Er3 Fe2 Si3 (space group Cmcm, orthorhombic) by DFT (PBEsol) => D_calc 8.44 g/cc, formation energy ΔEcp relative to the most competing phases 10 meV per atom, N(EF) 0.50 per eV per atom
Mg2Ge2AsP3 (space group C2) by HSE06 hybrid DFT => calculated smallest direct gap 2.03 eV
Cu6 Pd3 Pt1 (space group P2₁/m, monoclinic) by r2SCAN meta-GGA => heat of formation -0.12 eV per atom
B1 Co1 W1 (space group Pnma, orthorhombic), neutral vacancy on the B sublattice by r²SCAN with the RPA's correction => RPA-corrected vacancy formation energy of the most electronegative element 2.73 eV
Mg3 Ni1 O4 (space group Pm3̄m, cubic) by G0W0@HSE06 => G0W0/HSE06 lowest spin-allowed direct bandgap 6.30 eV, CBM exchange splitting (G0W0, HSE06 starting point) 0.00 eV, G0W0 quasiparticle band gap with an HSE06 starting point 6.26 eV, VBM spin splitting (G0W0, HSE06 starting point) 0.00 eV
ordered CoGa₀.₅Al₀.₅(210) surface (space group Fm3̄m, cubic) by r2SCAN meta-GGA => work function 4.36 eV
Zr3GeO8 (space group I-42m) by G0W0@r²SCAN (with r²SCAN's spin-orbit coupling added) => calculated min. direct gap (G0W0, incl. SOC) 6.34 eV, lowest direct bandgap relative to the fundamental bandgap (one-shot GW with spin-orbit interaction) 0.19 eV
Cu2 Nb1(112̄2) surface (space group P6/mmm, hexagonal) by r2SCAN meta-GGA => surface formation energy 2.26 J/m^2